First-principles data

Q: What does GGA-PBE give for K2SeBr3Cl3 (space group R-3m) (2/2 superlattice)?
A: The E_form is -1.06 eV per atom.

Task: estimate the PBE+D3(BJ) result for a two-dimensional structure of HfSTe (bilayer, parallel stacking, S over Te).
Answer: WF 5.22 eV

Task: estimate the GGA-PBE result for PtPdGeSi (space group Pm) (1/1 superlattice).
Answer: volume per atom 16.0 Å^3/atom

Task: estimate the HSE06 result for a two-dimensional structure of GeSc2Se2Te2 (bilayer, parallel stacking, Se over Te) (remark: doubtful: the step to a band edge, which was taken from another method's bands, may not hold here).
Answer: WF 5.57 eV